| Compound | Symmetry | Case | Method | Remark | Volume strain ε_V in tension at ε = 13.8% [%] | Volume strain ε_V in tension at ε = 14.5% [%] | Volume strain ε_V in tension at ε = 15% [%] | Volume strain ε_V in tension at ε = 15.3% [%] | Volume strain ε_V in tension at ε = 15.6% [%] | Volume strain ε_V in tension at ε = 16.2% [%] |
|---|---|---|---|---|---|---|---|---|---|---|
| tetragonal TaAl3 | I4/mmm | TiAl3-type (D022) structure, pulled in tension along [100] under a constant hydrostatic pressure of 8 GPa, other stresses allowed to relax, with stress and strain zeroed at the pressurized state | r2SCAN | past the first instability in r2SCAN | 7.0 | 7.3 | 7.3 | 7.4 | 7.3 | 1.2 |